Simulation summary

We ran r2SCAN+rVV10 on a sheet of GeSeTe (on the lattice of PtSeTe) (remark: doubtful: a control may not isolate what it is meant to, or may not be quite as described) and found that its calculated band gap Eg is 0.00 eV.
We ran DD-RSH-CAM on C6H2B2Cl2O4 in P-1 (at 2 GPa) and found that its calculated band gap Eg is 5.89 eV.
We ran DFT-r2SCAN on RuPtCuAl6 in P4mm and found that its atomic volume is 16.8 Å3/atom.
When TiSi4C5 in R3m (-1% uniaxial strain along [1-100]) is calculated with DFT-r2SCAN, the cell length c is 38.63 Å, the theoretical density is 3.384 g/cc, the mean nearest-neighbour distance is 1.892 Å, the min. Si–1NN distance is 1.859 Å, the d_max from Si to its first coordination shell is 1.915 Å and the strain averaged over the two transverse directions is 0.179 %.
We ran DFT-PBEsol on Y2WO6 in C2/m and found that its calculated smallest valence-to-conduction band gap at the same k-point is 2.175 eV.
When L12 Ni3Sn in Pm-3m is calculated with OFR2 (remark: doubtful: the average over energy may be far from the value at the Fermi level itself, and can even change the other way), the DOS near EF (about ±0.2 eV) is 0.685 states/eV per atom.
We ran DFT-r2SCAN on TiZnGa in P63/mmc and found that its DOS near EF (about ±0.2 eV) is 0.373 states/eV per atom.
When HfTe2 in P-3m1 is calculated with DFT-r2SCAN (remark: without LO-TO splitting), the maximum zone-center phonon frequency (no LO-TO splitting) is 179 1/cm.
We ran r2SCAN+rVV10 on Ni4V2Ge5 in Ibam (+2% uniaxial strain parallel to [100]) and found that its DOS near EF (about ±0.4 eV) is 0.642 states/eV per atom.
We ran HISS on TaWO5 in C2/c (in the VWO5 lattice) and found that its calculated band gap Eg is 0.00 eV.
When Zn4Cd6SeSTe8 in P1 ((001) plane strained biaxially by -0.5%) is calculated with DFT-r2SCAN, the electron band mass is 0.10 m₀.
We ran GAM on RbTlSc2S4 in P-6m2 and found that its c33 is 92.68 GPa, its c44 is 20.84 GPa, its VRH Poisson's ratio is 0.266, its longitudinal wave velocity of the polycrystalline aggregate is 4.384 km s⁻¹, its transverse elastic wave velocity in the polycrystal is 2.476 km s⁻¹ and its ΘD (elastic) is 281.3 K.